First-principles data

According to r2SCAN, an O atom (bonded to 1 In, 1 Ga and 1 Zn; 2.73 Å from the defect) at an O vacancy holding two H (charge +2; as one H on metal and a hydroxyl; the missing O was bonded to 1 In, 1 Ga and 1 Zn; nearest metals Zn at 1.9 Å, Ga at 2.0 Å, In at 2.5 Å, Ga at 2.7 Å and Ga at 3.1 Å) in glassy InGaZnO4 (remark: not checked against measurements; a learned potential made the glass; without the cell's charged background, about 0.2 eV higher per unit of positive charge; with the core hole its sign may differ) has an initial-state O 1s binding-energy shift (relative to its element's mean in the defect-free film) of 0.52 eV and an initial-state O 1s binding-energy shift (relative to the same atom without the defect) of 0.23 eV.
At the ωB97M-V//ωB97X-D3(BJ) level, the gas-phase reaction Al(CH3CH(CH3)O)(CH3)2 + Si(OCH3)(OSiH3)3 → Al(CH3CH(CH3)O)(CH3O)(CH3) + Si(CH3)(OSiH3)3 (second reactant: a molecular model of a methoxy group; surface modeled: silica) shows a Eckart tunneling factor at the highest transition state (100 °C) of 1, a Eckart tunneling factor at the highest transition state (200 °C) of 1, a Eckart tunneling factor at the highest transition state (300 °C) of 1 and a Eckart tunneling factor at the highest transition state (400 °C) of 1.
According to ωB97M-V//PBE0-D3(BJ), the gas-phase reaction Sb(OtBu)3 → Sb(OH)(OtBu)2 + Me2C=CH2 (remark: not checked against measurements) has a reaction enthalpy at 298 K of 60.7 kJ/mol, a Gibbs energy of reaction at 298 K and 1 bar of 2 kJ/mol, a Gibbs energy of reaction at 500 K and 1 bar of -40 kJ/mol and a Gibbs energy of reaction at 700 K and 1 bar of -83 kJ/mol.
At the r2SCAN+rVV10 level, a surface Al atom (bonded to 6 Ni and 3 Al, and to O of the adsorbate; 0.1 Å above the adsorbate-free surface's top heavy atom; one of 3 alike) beside reacted O3 (split into 3 × O (on Al and Ni)) on clean (110)-oriented NiAl surface (coverage 1.08 per nm²) (remark: other products may be lower) shows a shortest bond length Al-Ni of 2.43 Å, a longest bond length Al-Ni of 2.63 Å, a shortest bond length Al-Al of 2.89 Å, a longest bond length Al-Al of 2.94 Å and a bond length Al-O (to the adsorbate) of 1.79 Å.
According to r2SCAN + SOC, LaAuSb (No. 194) (r2SCAN structure) (remark: without dispersion, so weakly bound layers or chains may lie too far apart; its Fermi surface is small, so slight doping could change this greatly) has a product ρλ of resistivity and mean free path (constant mean free path, along a) of 345 ×10⁻¹⁶ Ω m², a product ρλ of resistivity and mean free path (constant mean free path, along c) of 717 ×10⁻¹⁶ Ω m² and a product ρλ of resistivity and mean free path (constant mean free path, from the conductivity's mean over directions) of 418 ×10⁻¹⁶ Ω m².
According to rev-vdW-DF2, an ordered monolayer of the thiol C18H38S (R-SH → RS* + ½ H2, R = octadecyl) on bare Ir(111) substrate (4.49 molecules per nm², 2 per cell) (remark: not checked against measurements; a thicker slab probably binds a little more strongly) has a reaction energy per molecule (from the uncoated surface and the gas, negative if favourable) of -3.19 eV and a reaction energy per area (from the uncoated surface and the gas, negative if favourable) of -14.3 eV/nm².
According to optB88-vdW//r2SCAN+rVV10, the reaction O-[C4H12NSi]* + Ru(EtCp)2 → O-Ru(EtCp)* + [C4H12NSi]EtCp (Ru(EtCp)2 = bis(ethylcyclopentadienyl)ruthenium) at a full inhibitor layer of bis(dimethylamino)dimethylsilane (bound by SiMe2(NMe2)2 + H* → SiC4H12N* + C2H7N; 3.1 per nm²) on amorphous Ta2O5 with 4.7×10¹⁴ OH/cm² (1.27 nm² cell) (remark: not checked against measurements; from a constrained structure, not a true saddle; one patch of a glass that a learned potential made; the slab has a lower form) has a transition-state energy (relative to the separated reactants) of 5.03 eV and an activation barrier (from the adsorbed state) of 5.84 eV.
According to RPBE on r2SCAN geometries, dissolved Li in Ru (P63/mmc) (remark: the same calculation in r2SCAN missed its lab check on differences between solutes) has an equilibrium activation energy of diffusion by vacancies, from its most stable site of 4.25 eV.
According to optB88-vdW//r2SCAN+rVV10, the reaction PhCOOH → C7H5O2* + H* (by O-H scission; PhCOOH = benzoic acid) on bare Mo(110) (1.12 nm² cell) (remark: not checked against measurements) has a reaction energy (from the separated reactants to the adsorbed products) of -4.42 eV.
At the RPBE//rev-vdW-DF2 level, the splitting of adsorbed Ta(NH)Cl5 into adsorbed Ta(NH)Cl4 and one chlorine adatom on the nitrogen-terminated (10-11) plane of epsilon-phase TaN shows an activation barrier from the adsorbed reactant of 0.00 eV.
According to harmonic transition-state theory on optB88-vdW//rev-vdW-DF2, MoOBr3* → MoOBr2* + Br* on the Si-terminated Mo3Si(110) surface (remark: the same calculation in rev-vdW-DF2 missed its lab check on barriers; no saddle, as the path falls straight to the products) has a log10 of the forward rate constant in s⁻¹ (200 °C) of 12.9, a log10 of the forward rate constant in s⁻¹ (300 °C) of 12.9, a log10 of the forward rate constant in s⁻¹ (400 °C) of 12.9 and a log10 of the backward rate constant in s⁻¹ (300 °C, per site at unit coverages) of 10.3.
At the DD-RSH-CAM level, Zr-site Fe (Fe_Zr) in monoclinic zirconia shows a distance from the Fe atom to its nearest neighbour, O (charge +2) of 1.92 Å, a displacement of the Fe atom from the lattice site (charge +2) of 0.38 Å, a distance from the Fe atom to its nearest neighbour, O (charge +1) of 1.92 Å, a displacement of the Fe atom from the lattice site (charge +1) of 0.31 Å, a distance from the Fe atom to its nearest neighbour, O (charge 0) of 2.01 Å and a displacement of the Fe atom from the lattice site (charge 0) of 0.13 Å.
According to PBEsol, the type-B ledge (close-packed, with a triangular microfacet as its riser) on the (111)-oriented surface of cobalt disilicide (CoSi2) (fluorite structure, unreconstructed, terrace ending in a whole Si-Co-Si layer, one layer high, from the vicinal (110) surface with terraces 4.3 Å wide, third lowest-energy edge termination in PBEsol at midway chemical potentials, whose least coordinated atom is Co with 4 neighbours, with 1 fewer Si atom per period than the crystal and its terraces would have, for the Co atom with 4 neighbours within 2.76 Å) has an outward displacement from the bulk site (normal to the vicinal surface) of -0.14 Å, a mean change in its bond lengths from the bulk of -3.1 % and a centre of its occupied d states (relative to the Fermi level) of -1.73 eV.
According to r2SCAN on HSE06 geometries, the vacancy-Si pair (V_O–Si_Al) in alpha-alumina (No. 167) (charge -2, spin 1/2, about C1 symmetry, nucleus: O with 3 Al at 1.76 to 1.83 Å, 2.74 Å from the atom with the most spin) (remark: in a test radical the isotropic part was over 25% off the all-electron value) has an isotropic ¹⁷O hyperfine coupling a of -62.5 MHz and an axial ¹⁷O hyperfine coupling b (A∥ = a + 2b) of -7.96 MHz.
According to rev-vdW-DF2, Sn in place of one Ti atom 1.0 Å below the Si-terminated C54-TiSi2(111) surface (axes a < b < c, Sn relaxes off the site) (remark: the clean surface is partly reconstructed) has a height of Sn above the clean surface's top atoms of 1.15 Å, a displacement of Sn from the lattice site of 2.15 Å, a distance from Sn to the nearest Si of 2.70 Å, a Bader charge of Sn of 0.34 e and a largest displacement of a host atom of 0.29 Å.
At the PBE0-D3(BJ)//ωB97X-D3(BJ) level, the gas-phase dissociation AcOMe → CH3OCO + CH3 (parent molecule: methyl acetate) (remark: not checked against measurements) shows a bond dissociation energy at 0 K of 3.96 eV.